Calculated properties

| Compound | Case | Theory | Remark | Result |
|---|---|---|---|---|
| thermal atomic layer deposition of ruthenium from (p-cymene)(1,3-cyclohexadiene)ruthenium and O₃ on the Ru(101̄5) surface | doses: 10 Pa for 2 s then 100 Pa for 10 s, with 5 s purges, chd: 1,3-cyclohexadiene, cymene: p-cymene | a mean-field microkinetic model on rev-vdW-DF2 (worse than guessing on published processes) | this model missed its lab check; every site acts as a step edge in the model; the precursor already loosens a ligand as it lands; the model has no sink for the precursor's carbon, so any that stays limits growth; saturation is unsure, as dense layers rebuild the surface; no growth of Ru, with solid RuO2 favoured; that may be false, as this functional puts deposition too far uphill | net GPC (Ru, 100 °C) 0.00 atoms/nm²; net GPC (Ru, 200 °C) 0.00 atoms/nm²; net GPC (Ru, 300 °C) 0.073 atoms/nm² |
| bixbyite Y₂O₃ | Al incorporated on the Y sublattice adjacent to N incorporated on the O sublattice, charge 0, spin 1/2, on the Y site with 6 O at a mean 2.28 Å, about C1 symmetry, nucleus: Y with 5 O at 2.23 to 2.34 Å and 1 N at 2.46 Å, 2.46 Å from the atom with the most spin | r2SCAN on HSE06 geometries | - | Voronoi spin population of the atom -0.006 electrons |
| 4H-SiC | Mg incorporated on the Si sublattice adjacent to O incorporated on the C sublattice, 4H polytype, charge -1, Cs symmetry, atom: the defect's O, with 2 Si and 1 Mg as neighbours | r2SCAN meta-GGA | - | on-site force constant along the stiffest axis (all other atoms fixed) 22.1 eV/Å²; on-site force constant along the intermediate principal axis (all other atoms fixed) 15.5 eV/Å²; self-force constant along the softest principal axis with the rest of the lattice frozen 7.73 eV/Å² |
| InAs (space group F-43m) doped with 2.8×10²⁰ cm⁻³ Tl occupying 1.56% of the In sublattice | neutral dopants in a periodic supercell, lattice constants fixed at the undoped r2SCAN+rVV10 values, without SOC | LAK on r2SCAN geometries | not checked against measurements | VBM shift upon doping, with host-core alignment 0.009 eV; VBM spectral weight 100 %; Tl contribution to the valence band maximum 0.6 %; shift of the conduction band minimum on doping, referenced to the host atomic cores -0.025 eV; unfolded spectral weight of the conduction band minimum 99 %; Tl contribution to the conduction band minimum 1.6 % |